{"compound": "Sr3BAsO3", "space_group": "P63/mmc", "method": "r2SCAN+D3(BJ)-ATM", "remark": "doubtful: it includes the strain energy of another functional's geometry", "energy of formation [eV per atom]": -2.63}
{"compound": "MoReS2Se2", "space_group": "P-6m2, hexagonal", "method": "rev-vdW-DF2", "energy of formation [eV per atom]": -0.56}
{"compound": "Li2Y", "space_group": "Fd-3m, cubic", "method": "PBEsol", "energy of formation [eV per atom]": 0.12}
{"compound": "MoWS4", "system": "sheet", "method": "optB86b-vdW", "energy of formation [eV per atom]": -0.95}
{"compound": "ordered YCl1.5Br1.5", "space_group": "Pm, monoclinic", "method": "PBE", "remark": "doubtful: it includes the strain energy of another functional's geometry", "energy of formation [eV per atom]": -2.13}
{"compound": "Zr3W3Al2C4", "space_group": "P3m1, trigonal", "method": "SCAN", "energy of formation [eV per atom]": -0.45}
{"compound": "In3PAsSb", "space_group": "P3m1, trigonal", "method": "PBEsol+D3(BJ)", "energy of formation [eV per atom]": -0.06}
{"compound": "AuScNI", "space_group": "R3m, rhombohedral", "method": "LDA", "energy of formation [eV per atom]": -0.87}
{"compound": "Y3GeF5", "space_group": "P-62m", "method": "optB88-vdW", "remark": "doubtful: it includes the strain energy of another functional's geometry", "energy of formation [eV per atom]": -3.39}
{"compound": "GeTe", "space_group": "F-43m, cubic", "method": "LDA", "energy of formation [eV per atom]": 0.28, "measured": "GeTe (R3m): formation enthalpy -7.8 kcal/mol, or -0.169 eV/atom (298 K)"}
{"compound": "Pb3C2Ge", "space_group": "P3m1, trigonal", "method": "PET-OMAD-S (machine-learned potential)", "energy of formation [eV per atom]": 1.16}
{"compound": "Fe2CoPd", "space_group": "P4/mmm, tetragonal", "method": "PBEsol", "energy of formation [eV per atom]": 0.05}
{"compound": "BaTaO3", "space_group": "Pm-3m, cubic", "method": "LDA", "energy of formation [eV per atom]": -3.30}
{"compound": "SnGeSi2O8", "space_group": "Cmm2", "method": "r2SCAN", "remark": "doubtful: it includes the strain energy of another functional's geometry", "energy of formation [eV per atom]": -2.31}
{"compound": "Co4VGeO8", "space_group": "P1", "method": "PBE+U", "energy of formation [eV per atom]": -1.72}
{"compound": "PtWS4", "space_group": "P2/m, monoclinic", "method": "PBE", "remark": "doubtful: it includes the strain energy of another functional's geometry", "energy of formation [eV per atom]": -0.29}
{"compound": "CdInGe", "space_group": "F-43m, cubic", "method": "PBEsol", "energy of formation [eV per atom]": 0.15}
{"compound": "quartz-type GeO2", "method": "r2SCAN", "energy of formation [eV per atom]": -1.76, "measured": "formation enthalpy -131.7 kcal/mol (quartz type)"}
{"compound": "PbZnSSe", "space_group": "R3m, rhombohedral", "method": "PBE", "remark": "doubtful: it includes the strain energy of another functional's geometry", "energy of formation [eV per atom]": -0.50}
{"compound": "Cs4CuNiF8", "space_group": "P4/mmm, tetragonal", "method": "PBE+U", "energy of formation [eV per atom]": -2.61}
{"compound": "Sr3Hf3In2C2", "space_group": "P-4m2, tetragonal", "method": "r2SCAN", "energy of formation [eV per atom]": -0.10}
{"compound": "InN", "space_group": "P-6m2, hexagonal", "method": "PBE", "energy of formation [eV per atom]": 0.69, "measured": "InN (P63mc): formation enthalpy -4.8 kcal/mol (298 K)"}
{"compound": "Pb2ZrNbO6", "space_group": "Pmm2, orthorhombic", "method": "PBE", "energy of formation [eV per atom]": -2.20}
{"compound": "A-type Y2O3", "space_group": "P-3m1, trigonal", "method": "RPBE", "remark": "doubtful: it includes the strain energy of another functional's geometry", "energy of formation [eV per atom]": -3.34, "measured": "Y2O3 (Ia-3): formation enthalpy -1905.3 kJ/mol, or -3.9494 eV/atom (298 K)"}
{"compound": "LiBiO3", "space_group": "R-3, rhombohedral", "method": "PBE+D3", "energy of formation [eV per atom]": -1.20}
{"compound": "Ba2BiNbO6", "space_group": "Pmm2, orthorhombic", "method": "LDA", "remark": "doubtful: it includes the strain energy of another functional's geometry", "energy of formation [eV per atom]": -2.76}
{"compound": "Cd5Al3", "space_group": "F222, orthorhombic", "method": "PET-OMat-S (machine-learned potential)", "energy of formation [eV per atom]": 0.13}
{"compound": "Ba2Hf2O5S", "space_group": "Pmmm, orthorhombic", "method": "MACE-MPA-0 (machine-learned potential)", "energy of formation [eV per atom]": -3.10}
{"compound": "Dion–Jacobson layered perovskite CsLaNb2O7", "method": "PBE", "energy of formation [eV per atom]": -2.88}
{"compound": "K4PbP2", "space_group": "R-3m", "method": "PBEsol", "energy of formation [eV per atom]": -0.10}
{"compound": "ordered Sn0.6Si0.4", "space_group": "Cm, monoclinic", "method": "SevenNet-0 (machine-learned potential)", "energy of formation [eV per atom]": 0.14}
{"compound": "ordered Hf0.5Zr0.5Si2", "space_group": "F222, orthorhombic", "method": "RPBE", "energy of formation [eV per atom]": -0.50}